Computed values

r2SCAN gives neutral P on the Ga site (site 1 of 6) in trigonal Ga₃PSb₂ [P3m1] (cell size N_atoms = 36) a computed gap between the highest occupied and lowest unoccupied levels of 0.000 eV. PBE+D3 predicts that neutral In on the As site in cubic ordered In₀.₇₅Ga₀.₂₅As [P4̄3m] (cell size N_atoms = 32) (remark: doubtful: the moment doesn't fit the electron count, so bands are partly filled on this k-mesh) has a computed gap between the highest occupied and lowest unoccupied levels of 0.000 eV. r2SCAN predicts that a neutral Si vacancy in elemental silicon (Si) (cell size N_atoms = 32) has a computed gap between the highest occupied and lowest unoccupied levels of 0.000 eV. LDA predicts that substitutional Se on the As site in chalcopyrite zinc germanium diarsenide (1-in-16 replacement) has a computed gap between the highest occupied and lowest unoccupied levels of 0.000 eV. SCAN predicts that neutral H at an interstitial site in trigonal tellurium [P3₁21] (cell size N_atoms = 27) has a computed gap between the highest occupied and lowest unoccupied levels of 0.000 eV. r2SCAN gives substitutional Si on the Ga site in trigonal gallium(III) antimonide (GaSb) [P3m1] (1-in-18 replacement) a computed gap between the highest occupied and lowest unoccupied levels of 0.000 eV. HSE06 gives Ag substituting for Ru in RuAl2 [I4/mmm] (under -0.5% of biaxial strain in the (001) plane, 1 in 9) a computed gap between the highest occupied and lowest unoccupied levels of 0.000 eV. r2SCAN predicts that substitutional Sn on the In site (next to 4 As) in rhombohedral Ga₂In₂As₃Sb [R3m] (1-in-8 replacement) has a computed gap between the highest occupied and lowest unoccupied levels of 0.000 eV. rev-vdW-DF2 gives Fe substituting for Mo in WMoTe4 [P-3m1] (1 in 6) (remark: doubtful: the moment doesn't fit the electron count, so bands are partly filled on this k-mesh) a computed gap between the highest occupied and lowest unoccupied levels of 0.000 eV. HSEsol predicts that Mg substituting for Ga (next to 1 As and 3 Sb) in Ga2AlAs2Sb [P3m1] (1 in 8) has a computed gap between the highest occupied and lowest unoccupied levels of 0.000 eV. PBEsol gives Ga substituting for Si (site 4 of 5) in SiGe [Cm] (1 in 15) a computed gap between the highest occupied and lowest unoccupied levels of 0.000 eV. HSE06 gives substitutional Bi on the Mg site (next to 4 S) in orthorhombic Mg₂Cd₂S₃Se [Pmm2] (dopant: Bi, 25%) a computed gap between the highest occupied and lowest unoccupied levels of 0.231 eV and a largest local magnetic moment (spin contribution) of 0.357 μ_B.